Calculated properties

Ni5Ta2S10 (P2/m); PBE; maximum on-site magnetic moment 0.56 Bohr magnetons; magnetisation μ_0M 0.00 T; abs((N_↑ − N_↓)/(N_↑ + N_↓)) at E_F 0.0 %; magnetic energy difference ΔE = E_other − E_FM (lowest-energy other order) -9 meV per magnetic atom
CsMo2Br6Cl (I41/amd); r2SCAN+U+rVV10; maximum on-site magnetic moment 2.19 Bohr magnetons; magnetisation μ_0M 0.00 T; magnetic energy difference ΔE = E_other − E_FM (lowest-energy other order) -28 meV per magnetic atom
cubic GdNiSb; r2SCAN; maximum on-site magnetic moment 7.04 Bohr magnetons; magnetisation μ_0M 0.00 T; magnetic energy difference ΔE = E_other − E_FM (lowest-energy other order) -4.4 meV per magnetic atom
tetragonal Na11Mn2I4Cl11 (I-4m2, No. 119); r2SCAN+U+rVV10; maximum on-site magnetic moment 4.46 Bohr magnetons; magnetisation μ_0M 0.00 T; magnetic energy difference ΔE = E_other − E_FM (lowest-energy other order) -52.1 meV per magnetic atom